Simulation summary

LDA on r2SCAN+rVV10 geometries gives an unsupported (100) nanosheet comprising 4 cationic layers of orthorhombic Pca21-ZrO2 (polar axis [001], no adsorbates) (remark: not checked against measurements; it may have no barrier to the lower form; only metastable) a specific surface energy (mean of both faces) of 2.04 J/m^2, a relative energy ΔE referenced to monoclinic P21/c bulk of 857.7 meV per cation and an absolute vacuum-level difference between the two surfaces of 0.31 eV.

HSE06 on r2SCAN+rVV10 geometries predicts that a free-standing (010) film of 6 cation layers cut from polar orthorhombic (Pca21) Hf0.5Zr0.5O2 (polar axis c, Hf and Zr in alternate planes, with 1 HF taken up on each face per 27 Å² cell) (remark: not checked against measurements) has a specific surface energy (mean of both faces, relative to the crystal and free HF at 0 K) of 0.47 J/m^2, a formation energy relative to monoclinic P21/c bulk and gas-phase HF at 0 K of 196.7 meV per cation, an energy of the uncleaved crystal above the bulk monoclinic phase (space group P21/c) of 66.5 meV per cation and an energy of adsorption on the initially bare film, per HF (negative when energetically favoured) of -2.251 eV.

HSE06 on r2SCAN+rVV10 geometries gives an unsupported (111) nanosheet comprising 2 cationic layers of orthorhombic Pca21-HfO2 (polar direction c, 45 Å² surface cell with 1 F⁻ attached to the positive face and 1 O exchanged for F on the negative face) (remark: not checked against measurements) a specific surface energy (mean of both faces, relative to the crystal and free HF and H2O at 0 K) of 0.75 J/m^2, a relative energy ΔE with the bulk m-phase (P21/c) and isolated HF and H2O at 0 K as reference states of 601.3 meV per cation, an energy of the uncleaved crystal above the bulk monoclinic phase (space group P21/c) of 72.4 meV per cation, a ΔE_rxn per surface charge pair for bare slab + HF → modified slab + H2O of -2.636 eV, a vacuum-level shift on going from the negatively to the positively polarised face of 0.68 eV and a change in ionization potential relative to the bare film (from the bulk VBM, averaged over both surfaces) of 0.33 eV.